{"compound": "bare TiN(100)", "system": "MoO2Br2 adsorbed on a full inhibitor layer of bis(dimethylamino)dimethylsilane (bound by SiMe2(NMe2)2 → SiC4H12N* + C2H6N*; 1.1 per nm²), less one molecule per cell,, 1.78 nm² cell", "method": "transition-state theory on r2SCAN+rVV10", "remark": "not checked against measurements; its electronic state is in doubt; with estimated vibrations", "E_a(molecular desorption, 400 °C) in the Arrhenius rate law [eV]": 5.04, "lg(A/s⁻¹) for desorption of the undissociated molecule, T = 400 °C": 19.1, "base-10 logarithm of the rate constant for desorption of the intact molecule in s⁻¹ at 250 °C": -29.5, "base-10 logarithm of the rate constant for desorption of the intact molecule in s⁻¹ at 400 °C": -18.6, "base-10 logarithm of the rate constant for desorption of the intact molecule in s⁻¹ at 550 °C": -11.8}
{"compound": "amorphous Al2O3 with 7.2 OH/nm²", "system": "MoF6 adsorbed on a full inhibitor layer of (dimethylamino)trimethylsilane (bound by SiMe3(NMe2) + H* → SiC3H9* + C2H7N; 2.7 per nm²), in-plane cell area 1.11 nm²", "method": "transition-state theory on optB88-vdW//r2SCAN+rVV10", "remark": "not checked against measurements; one patch of a glass that a learned potential made; the slab has a lower form; with estimated vibrations", "E_a(molecular desorption, 400 °C) in the Arrhenius rate law [eV]": 0.49, "base-10 logarithm of the rate constant for desorption of the intact molecule in s⁻¹ at 250 °C": 10.6, "base-10 logarithm of the rate constant for desorption of the intact molecule in s⁻¹ at 400 °C": 11.7, "base-10 logarithm of the rate constant for desorption of the intact molecule in s⁻¹ at 550 °C": 12.3}
{"compound": "a-WO3 surface (4.1 OH nm⁻²) representing the native oxide of tungsten", "system": "butanal adsorbed, in-plane cell area 1.46 nm²", "method": "transition-state theory on r2SCAN+rVV10", "remark": "not checked against measurements; one patch of a glass that a learned potential made", "E_a(molecular desorption, 250 °C) in the Arrhenius rate law [eV]": 0.96, "lg(A/s⁻¹) for desorption of the undissociated molecule, T = 250 °C": 17.3, "base-10 logarithm of the rate constant for desorption of the intact molecule in s⁻¹ at 150 °C": 5.9, "base-10 logarithm of the rate constant for desorption of the intact molecule in s⁻¹ at 250 °C": 8.1, "base-10 logarithm of the rate constant for desorption of the intact molecule in s⁻¹ at 350 °C": 9.6, "base-10 logarithm of the rate constant for desorption of the intact molecule in s⁻¹ at 450 °C": 10.6}
{"compound": "bare W(110)", "system": "(cyclopentadienyl)tris(dimethylamido)hafnium adsorbed on a full inhibitor layer of hexafluoroacetylacetone (enol) (bound by Hhfac → C5HO2F6* + ½ H2; 2.0 per nm²), 1.48 nm² cell", "method": "transition-state theory on optB88-vdW//r2SCAN+rVV10", "remark": "not checked against measurements; with estimated vibrations", "E_a(molecular desorption, 250 °C) in the Arrhenius rate law [eV]": 1.06, "base-10 logarithm of the rate constant for desorption of the intact molecule in s⁻¹ at 150 °C": 6.5, "base-10 logarithm of the rate constant for desorption of the intact molecule in s⁻¹ at 250 °C": 8.9, "base-10 logarithm of the rate constant for desorption of the intact molecule in s⁻¹ at 350 °C": 10.5}